Relaxed structures from a DFT study of the reaction Co(CO)4* → Co(CO)3* + CO* on Co/Si-terminated CoSi(100) precovered with 2.6 N(CH3)2 per nm²

They can include metastable forms and reference structures, such as a clean host or a free molecule. Learned potentials proposed many of the starting structures, and made any amorphous part.

A slab (C6Co48H18N3Si48), relaxed in rev-vdW-DF2 with the first 48 atoms held:
123
Lattice="12.4992 0 0 -3.1248 9.3744 0 0 0 25" pbc="T T F"
Co 0 2.219 6
Co 6.25 2.219 6
Co 3.125 5.344 6
Co 9.374 5.344 6
Co 0 8.469 6
Co 6.25 8.469 6
Si 0.983 0 6.055
Si 7.232 0 6.055
Si 4.107 3.125 6.055
Si 10.357 3.125 6.055
Si 0.983 6.25 6.055
Si 7.232 6.25 6.055
Si 4.687 0.58 6.874
Si 10.937 0.58 6.874
Co 2.468 1.562 6.929
Co 8.718 1.562 6.929
Si 1.562 3.704 6.874
Si 7.812 3.704 6.874
Co -0.657 4.687 6.929
Co 5.593 4.687 6.929
Si -1.562 6.829 6.874
Si 4.687 6.829 6.874
Co 2.468 7.812 6.929
Co 8.718 7.812 6.929
Co 4.687 2.468 8.21
Co 10.937 2.468 8.21
Co 1.562 5.593 8.21
Co 7.812 5.593 8.21
Co -1.562 8.718 8.21
Co 4.687 8.718 8.21
Si 0.58 1.562 8.264
Si 6.829 1.562 8.264
Si 3.704 4.687 8.264
Si 9.954 4.687 8.264
Si 0.58 7.812 8.264
Si 6.829 7.812 8.264
Co 5.344 0 9.139
Co 11.594 0 9.139
Si 3.125 0.983 9.084
Si 9.374 0.983 9.084
Co 2.219 3.125 9.139
Co 8.469 3.125 9.139
Si 0 4.107 9.084
Si 6.25 4.107 9.084
Co -0.906 6.25 9.139
Co 5.344 6.25 9.139
Si 3.125 7.232 9.084
Si 9.374 7.232 9.084
Co 0.017 2.213 10.427
Co 6.261 2.218 10.423
Co 3.14 5.343 10.413
Co 9.388 5.351 10.425
Co 0.012 8.461 10.415
Co 6.257 8.471 10.424
Si 7.228 0.009 10.485
Si 4.106 3.118 10.483
Si 10.365 3.118 10.485
Si 0.982 6.236 10.487
Si 7.241 6.26 10.489
Si -2.142 9.358 10.508
Si 4.688 0.547 11.333
Si 10.946 0.575 11.323
Co 2.477 1.513 11.315
Co 8.727 1.549 11.307
Si 1.583 3.673 11.293
Si 7.806 3.709 11.296
Co -0.632 4.651 11.343
Co 5.604 4.667 11.297
Si -1.539 6.817 11.322
Si 4.678 6.82 11.296
Co 2.477 7.79 11.316
Co 8.752 7.804 11.363
Co 4.711 2.466 12.571
Co 10.971 2.489 12.605
Co 1.599 5.568 12.586
Co 7.858 5.649 12.61
Co -1.507 8.735 12.645
Co 4.709 8.751 12.6
Si 9.956 4.693 12.735
Si 6.82 7.826 12.72
Si 6.841 1.538 12.838
Si 0.596 7.75 12.775
Si 0.583 1.524 12.864
Si 3.736 4.663 12.867
Co 2.231 3.049 13.39
Co 8.442 3.105 13.402
Si 6.336 4.088 13.45
Co 5.335 6.212 13.387
Si 9.421 0.99 13.492
Si 0.109 4.001 13.547
Co -0.921 6.183 13.486
Si 3.217 7.173 13.484
Co 2.224 9.258 13.501
Co 8.364 9.355 13.548
Si 3.2 0.935 13.584
Si 9.493 7.171 13.612
N 4.215 0.437 15.093
N -0.497 4.819 15.09
N 8.752 8.023 15.093
H 10.091 3.893 15.245
H 6.935 6.924 15.23
H 4.988 2.402 15.295
H 0.156 7.938 15.414
H 1.414 5.665 15.459
H -1.946 9.063 15.46
C 4.776 1.524 15.917
C 10.898 4.272 15.89
C 7.658 7.439 15.882
C 0.57 5.241 16.017
C -2.795 8.658 16.021
C 0.691 8.712 15.982
H 5.713 1.189 16.391
H 7.132 8.234 16.436
H 1.586 8.261 16.442
H 11.251 3.434 16.52
H 10.487 5.061 16.544
H 12.328 0.108 16.558
H 0.929 4.377 16.608
H 8.056 6.699 16.601
H 4.056 1.81 16.707
H 0.177 5.998 16.715
H -2.426 7.925 16.765
H 0.032 9.087 16.787
